DFT results

When the (11-20) facet of BaSr₂Mg₂In₂ (space group R-3m, no. 166) (5.2 Å thick) is calculated with SG4, the work function is 2.6 eV. We ran PBEsol+D3 on Ga₈Te₃Se₅ (space group Cm, no. 8) (remark: doubtful: it includes the strain energy of another functional's geometry) and found that its ΔEf is -0.4 eV per atom. We ran DFT (PBEsol) on the (101) facet of NiCuIn₄ (space group P4/mmm, no. 123) (10.7 Å thick) (remark: doubtful) and found that its mean density of states in a window of roughly ±0.2 eV centred on EF is 0.493 states/eV per atom. When HgAl₃GaSb₄Te (space group Pm, no. 6) is calculated with DFT (PBEsol), the atomic volume is 30 Å³ per atom. When a Sn dopant on a P site (site 2 of 2) in Al₃P₂As (space group P2₁, no. 4) (sublattice concentration 1/16) is calculated with HSE06 hybrid DFT (remark: doubtful: it includes the strain energy of another functional's geometry), the substitutional energy is 3.4 eV. When the (110) facet of DyHg (space group Pm-3m, no. 221) (7.8 Å thick) is calculated with DFT (PBEsol), the surface energy γ is 0.8 J/m^2. When a Hf dopant on a Sc site in ScCuZrSe₄ (space group Imma, no. 74) (sublattice concentration 1/4) is calculated with HSE06 hybrid DFT (remark: doubtful: it includes the strain energy of another functional's geometry), the substitutional energy is 1.0 eV. We ran optPBE-vdW on the (110) facet of Ga₂SiSe (space group I-42d, no. 122) (10.0 Å thick) and found that its ionisation energy is 5.2 eV.